Simulation summary

1. hexagonal ordered Si₀.₅Ge₀.₅ in P6₃/mmc: DFT-LDA density 4.813 g/cm³, mean distance to the nearest neighbour 2.592 Å, lattice constant a 3.728 Å, lattice constant c 5.774 Å, shortest distance from Si to another atom 2.592 Å
2. Hg in C2/m: DFT (PBE) (remark: doubtful) density 10.97 g/cm³, mean distance to the nearest neighbour 3.422 Å, lattice constant b 3.536 Å, lattice constant c 8.587 Å, shortest distance from Hg to another atom 3.401 Å; vs experiment: Hg (solid, R-3m): density 14.2 g/cm³ (solid, below melting point)
3. PdPtGeSi in Pm: DFT (PBEsol) density 10.87 g/cm³, mean distance to the nearest neighbour 2.459 Å, lattice constant a 5.688 Å, lattice constant b 3.568 Å, lattice constant c 6.056 Å, β of the conventional cell 90.03 °
4. trigonal HfO₂ in P3̄m1: PBE+D3(BJ) density 8.248 g/cm³, mean distance to the nearest neighbour 2.108 Å, lattice constant a 3.240 Å, lattice constant c 4.663 Å, mean distance from the O site to its 3 nearest neighbours 2.108 Å; vs experiment: HfO2 (phase not stated): density 10 g/cm³
5. PtCoSi4 in R-3m: DFT (PBE) density 6.999 g/cm³, mean distance to the nearest neighbour 2.340 Å, lattice constant a 3.903 Å, lattice constant c 19.77 Å, mean distance from the Pt site to its 8 nearest neighbours 2.498 Å
6. Sn2CGe in Pmm2: DFT (PBE) density 5.903 g/cm³, mean distance to the nearest neighbour 2.258 Å, lattice constant a 3.246 Å, lattice constant b 4.313 Å, lattice constant c 6.472 Å, mean distance from the Sn site to its first shell of neighbours 2.751 Å
7. tetragonal Al₃AsSb₂ in I4̄m2: DFT-LDA density 4.158 g/cm³, mean distance to the nearest neighbour 2.564 Å, lattice constant a 4.224 Å, lattice constant c 17.88 Å, mean distance from the Al site to its 4 nearest neighbours 2.586 Å
8. LiC in F-43m: DFT (PBEsol) density 1.230 g/cm³, mean distance to the nearest neighbour 2.025 Å, lattice constant a 4.677 Å, shortest distance from Li to another atom 2.025 Å; vs experiment: LiC (orthorhombic, Immm): density 1.3 g/cm³